{"formula": "amorphous HfO2 with 6.7 OH per nm²", "case": "surface Hf atom (bonded to 6 O, and to N of the adsorbate; 3.2 Å below the adsorbate-free surface's top heavy atom) beside intact adsorbed BuNH2, coverage 0.84 per nm²", "xc": "PBEsol ΔSCF on r2SCAN+rVV10 geometries", "remark": "its lab check passed, but had no case like this; one small patch, and a learned potential made the glass; less sure for a transition metal in a compound", "ΔEB(Hf 4f7/2) relative to the substrate line [eV]": 0.18}